Simulation summary

- Y2ZrN3 (P-3m1): r2SCAN bulk modulus 200 GPa